Computed values

Ag2PtF6 (space group P-3m1)
functional: GGA-PBE
remark: doubtful: the cell is unstable against strain in DFT
elastic constant C11: 61.03 GPa
elastic constant C12: 34.48 GPa
elastic constant C13: 28.75 GPa
elastic constant C33: 42.02 GPa
elastic constant C44: -26.98 GPa